With rev-vdW-DF2, we obtain for gaseous Gd(bipy)(C6H9O2)3 (C6H9O2 has SMILES CCC(=O)C=C(C)[O-]) (from the crystal with space group P21/c, 4 formula units per primitive cell, hypothetical packing copied from the Er analogue) a dipole moment of 6.29 D, a mean Gd-O bond length of 2.338 Å and a mean Gd-N bond length of 2.603 Å.
With ωB97X-D3(BJ), we obtain for gaseous Hf(NHSiH2NHSiH2(cyclo[C(CH3)CHCHCHCH]))(CH3O)(MeCp)(CH3) a dipole moment of 2.18 D.